| compound | symmetry | method | electronic permittivity by r2SCAN |
|---|---|---|---|
| PbSnS2 | Pmc2_1, no. 26 | r²SCAN | 11.91 |